Calculated properties

1. borazine adsorbed on α-cristobalite SiO2(101) with 4.9 single silanols per nm², molecularly adsorbed at 0.61 per nm²: r2SCAN+rVV10 shortest O-H···N hydrogen bond length, from surface H to acceptor N 2.03 Å, largest B-N bond length change, adsorbed minus free molecule 0.013 Å